Formula & Space group & Case & Method & Remark & Surface energy γ [J/m2] \\
\hline
(111)-oriented La2ON surface & P4/mmm & - & r2SCAN & - & 1.09 \\
(10-2)-oriented HfAgCsTe3 surface & P21/m & - & r²SCAN+rVV10 & - & 0.38 \\
(10-11)-oriented TaAlSrBaO6 surface & P63/mmc & - & r2SCAN & - & 1.56 \\
(201)-oriented TlCd2O5B surface & Pbam & - & r2SCAN & may be polar & 0.76 \\
K2HgTe & P4/mmm & (001) surface & r2SCAN & may be polar & 0.70 \\
(10-10)-oriented PtTa2C surface & P63/mmc & - & r2SCAN & - & 2.09 \\
(20-1)-oriented Ti2Dy12Si10O41 surface & C2/m & - & r2SCAN & - & 1.49 \\
(110)-oriented Nb9O25P surface & C2 & - & r2SCAN & - & 0.90 \\
(01-18)-oriented Sn3Ca4Te7 surface & R-3m & - & r²SCAN+rVV10 & - & 0.49 \\
(20-3)-oriented Ni2ThY2 surface & C2/m & - & r2SCAN & - & 1.01 \\
(100)-oriented CdMg2S3 surface & Cmc21 & same facet, different termination & r²SCAN+rVV10 & - & 0.73 \\
GaV3O8 & Cm & (001) surface & r²SCAN+U+rVV10 & - & 0.67 \\
(001)-oriented Au6AgCu4Pd surface & Pmmm & - & r2SCAN & - & 0.98 \\
(100)-oriented LTT NiLa2O4 surface & - & - & r2SCAN & - & 1.09 \\
(001)-oriented Ga8Ba4Ge15 surface & I-42m & - & r2SCAN & - & 0.94 \\
(110)-oriented AlIn7S8 surface & Pm & - & r²SCAN+rVV10 & - & 0.60 \\